Simulation summary

Compound & Symmetry & System & Theory & Remark & net magnetic moment μ [μB/atom] \\
\hline
TaTiO₄ & P2/c, monoclinic & (001) slab, film 10.0 angstroms in thickness & DFT-PBEsol & - & 0.1 \\
Ni₄CoFe₅ & - & slab model of the (110) surface, approximately 8 Å in thickness, {310}-oriented in the parent tetragonal frame, platinum in place of the outermost iron & v2-sregTM & - & 1.6 \\
VTaGe & P-62m, hexagonal & - & PBEsol+SOC & - & 0.3 \\
Mn2ZnC & R3m & (11-20) surface, 4.2 Å film & DFT-PBEsol & - & 1.0 \\
Fe3Pt2Ni & C2/m & (100) surface, 12.8 Å film & TASK & - & 1.8 \\
Mn₂MgCl₆ & C2/m, monoclinic & - & DFT (r2SCAN) & not the ground state & 1.1 \\
PtCoSr₂O₆ & - & slab model of the (100) surface, roughly 8 Å in thickness, outermost O sites occupied by S & hybrid DFT (HSE06) & - & 0.3 \\
Ag₆Ni₅Co₃Ru₂ & P1, triclinic & - & hybrid DFT (HSE06) & - & 0.9 \\
GaCoRhNb & F-43m, cubic & (110) slab, film 4.3 angstroms in thickness & DFT-PBEsol & - & 0.0 \\
InFeZr₂ & P4/mmm, tetragonal & (110) slab, film 6.7 angstroms in thickness & PBEsol+SOC & doubtful & 0.0 \\
CoIrSc₂ & Fm-3m, cubic & (110) slab, film 6.7 angstroms in thickness & BEEF-vdW & doubtful & 0.1 \\
SnCo & Pm-3m, cubic & - & DFT-PBEsol & - & 0.3 \\
AlNiCo₂ & R3m, rhombohedral & (11-20) slab, film 5.1 angstroms in thickness & DFT-PBEsol & - & 0.8 \\
Cu₄NiPtCo₂ & P3m1, trigonal & (11-20) slab, film 3.8 angstroms in thickness & r2SCAN+rVV10 & - & 0.6 \\
Co₂LaAsN & Cmcm, orthorhombic & - & hybrid DFT (HSE06) & - & 0.8 \\
PtNiCoCr & Pmmm, orthorhombic & - & PBEsol+SOC & doubtful & 0.6 \\
AlCoIrMg & F-43m, cubic & (110) slab, film 8.4 angstroms in thickness & DFT (r2SCAN) & - & 0.3 \\
tetragonal NbCeO₄ & - & - & DFT (r2SCAN) & - & 0.2 \\
V₂TiSe₆ & C2/m, monoclinic & two-dimensional (2D) nanosheet, layer number N = 1 & HSE06+D3(BJ) & doubtful: the cells may be in different spin or electronic states, so their differences needn't come from the stated change & 0.3 \\
CdI2-type VBr₂ & P-3m1, trigonal & two-dimensional (2D) nanosheet, layer number N = 1 & r2SCAN+D3(BJ) & not the ground state & 1.0 \\
Pb₂FeLiO₆ & C2/c, monoclinic & (010) slab, film 7.9 angstroms in thickness & DFT-PBEsol & not the ground state & 0.3 \\
Cu₂NiMn & I-4m2, tetragonal & - & hybrid DFT (HSE06) & - & 1.2 \\
In₄Ti₂Dy & I4/mmm, tetragonal & - & DFT-PBEsol & - & 0.7 \\
Ni7Al & I4/mmm & - & PBEsol+SOC & - & 0.3 \\